Computed values

crystal & system & method & remark & log10 reaction rate (s⁻¹ per free site, from gas, 1 Torr, 25 °C) & log10 reaction rate (s⁻¹ per free site, from gas, 1 Torr, 250 °C) & log10 reaction rate (s⁻¹ per free site, from gas, 1 Torr, 600 °C) & common logarithm of the rate coefficient in s⁻¹ for crossing the barrier from the adsorbed state at 25 °C & common logarithm of the rate coefficient in s⁻¹ for crossing the barrier from the adsorbed state at 250 °C & common logarithm of the rate coefficient in s⁻¹ for crossing the barrier from the adsorbed state at 600 °C \\
\hline
amorphous SiO2 surface with 4.1 fluorine atoms per square nanometer & etch step (*O)3SiF + FNO(g) → (*O)2SiF2 + *ONO (FNO breaking the Si-O back bond), Si site with initial bond lengths Si-F 1.56 Å and Si-O 1.61, 1.62, 1.64 Å, breaking the 1.64 Å bond, 1.45 nm² cell & transition-state theory on rev-vdW-DF2//r2SCAN+rVV10 & r2SCAN+rVV10 missed its lab check on barriers; a lower path may exist; one patch of a glass that a learned potential made; one site of one small amorphous model; the surface is metastable, as it has a lower form & -5.4 & -2.5 & -0.8 & 1.5 & 6.1 & 8.6 \\